First-principles data

According to r²SCAN, a (010)-oriented surface of Ga$_3$BNAs$_3$ in Cm, #8 (5.5-Å-thick slab) has an ionization potential of 5.17 eV.
According to r2SCAN+D3(BJ), an isolated sheet of H$_4$Al$_2$Si$_2$O$_9$ in P1, #1 (thickness 1 layer) (remark: doubtful) has an ionization potential of 8.64 eV.
According to HISS, the (001) surface of pyrite-type FeTe2 in Pa-3 (12.4 Å film) (remark: doubtful: this k-mesh is coarse for a metal) has an ionization potential of 6.00 eV.
According to HSE06, a (10$\bar{1}$0)-oriented surface of ZnSrO$_2$ in P3$_1$21, #152 (16.3-Å-thick slab) has an ionization potential of 5.18 eV.
According to HSE06, a (010)-oriented surface of Ti$_2$Ga$_2$O$_7$ in P2$_1$/c, #14 (4.9-Å-thick slab) has an ionization potential of 8.10 eV.
At the HSE06+D3(BJ) level, an isolated sheet of SbVS$_4$ in C2/m, #12 (2 monolayers) shows an ionization potential of 6.75 eV.
At the HSEsol level, the (11-20) surface of K4BeP2 in R-3m (5.5 Å film) shows an ionization potential of 2.08 eV.
At the HSE06 level, a (100)-oriented surface of trirutile V$_2$WO$_6$ (7.0-Å-thick slab) (remark: doubtful: the run may have ended in a false, metastable or unconverged electronic or spin state) shows an ionization potential of 6.55 eV.
At the HSEsol level, a (11-20) film of MgCd2HgTe4 (about 9 Å thick, with S for the outermost Te) shows an ionization potential of 5.95 eV.
According to r2SCAN+D3(BJ), a (010)-oriented surface of ordered Cd$_{0.4}$Zn$_{0.6}$S in Cm, #8 (5.8-Å-thick slab) has an ionization potential of 6.15 eV.
At the GGA-PBEsol level, a (100)-oriented surface of TcKRb$_2$O$_4$ in I$\bar{4}$, #82 (15.8-Å-thick slab) shows an ionization potential of 2.82 eV.
According to GGA-PBEsol, a (110)-oriented surface of BiAsSe in Pnma, #62 (8.7-Å-thick slab) has an ionization potential of 4.55 eV.